Simulation summary

Task: estimate the r2SCAN+rVV10 result for an F atom (in F2S; bonded to S; one of 2 alike) of reacted SF4 (split into F2S (on Si) and 2 × F (on Si)) on Si(100)-(2×1), with one H on each dimer atom (coverage 0.85 per nm²) (remark: other products may be lower).
Answer: bond length d(F-S) 1.76 Å and vertical position with respect to the top non-H surface atom prior to adsorption -2.0 Å